DFT results

transition-state theory on ωB97M-V//r²SCAN+rVV10 predicts that the reaction O-HfBr3* + H → O-HfBr2* + HBr (ligand's removal by a hydrogen atom; following O-H* + HfBr4 → O-HfBr3* + HBr; the grafted Hf is bonded to one O and one OH of the surface) on hydroxylated (101) surface of α-cristobalite SiO2, 4.9 OH nm⁻², all single silanols (periodic surface cell, 1.63 nm²) (remark: not checked against measurements; a lower path may exist; the products lie above the transition state) has a common logarithm of the barrier-crossing frequency per free site, in s⁻¹, from the gas at 1 Torr and 100 °C of -5.4, a common logarithm of the barrier-crossing frequency per free site, in s⁻¹, from the gas at 1 Torr and 200 °C of -3.2, a common logarithm of the barrier-crossing frequency per free site, in s⁻¹, from the gas at 1 Torr and 300 °C of -1.8 and a common logarithm of the barrier-crossing frequency per free site, in s⁻¹, from the gas at 1 Torr and 400 °C of -0.8. transition-state theory on rev-vdW-DF2//r²SCAN+rVV10 gives the reaction SiHCl3(g) → SiHCl2* + Cl* (dissociative adsorption) at the two atoms of one dimer (bare Si and bare Si) on Si(001)-(2×1) with all other surface sites capped by H (periodic surface cell, 2.36 nm²) (remark: r2SCAN+rVV10 missed its lab check on barriers) a common logarithm of the barrier-crossing frequency per free site, in s⁻¹, from the gas at 1 Torr and 400 °C of 1.9, a common logarithm of the barrier-crossing frequency per free site, in s⁻¹, from the gas at 1 Torr and 600 °C of 1.8, a common logarithm of the barrier-crossing frequency per free site, in s⁻¹, from the gas at 1 Torr and 800 °C of 1.8, a common logarithm of the barrier-crossing frequency per free site, in s⁻¹, from the gas at 1 Torr and 1000 °C of 1.8, a log₁₀ of the first-order rate constant for reaction from the adsorbed state, in s⁻¹, at 400 °C of 10.4 and a log₁₀ of the first-order rate constant for reaction from the adsorbed state, in s⁻¹, at 600 °C of 10.7.